Calculated properties

1. α-cristobalite-type CO<sub>2</sub>, at 9 GPa: r²SCAN H − H(P6222) -295.1 meV atom⁻¹
2. SiO2 [P41212], at 5 GPa: r²SCAN (remark: doubtful: it includes the strain energy of another functional's geometry) H − H(P6222) -17.89 meV atom⁻¹
3. GeO<sub>2</sub> [P3<sub>1</sub>21, No. 152], at 6 GPa: LDA (remark: doubtful) H − H(P6222) -217.8 meV atom⁻¹